## CuKLa2S3Te in Cmcm, no. 63
PBEsol, harmonic results
minimum phonon wavenumber over wave vectors that double the unit cell (DFT-PBEsol, negative when imaginary): 10 cm⁻¹
highest Γ-point phonon frequency without LO-TO splitting (PBEsol): 297 cm⁻¹
maximum phonon frequency (PBEsol): 305 cm⁻¹
lowest Γ-point optical phonon frequency (PBEsol, negative if imaginary): -7 cm⁻¹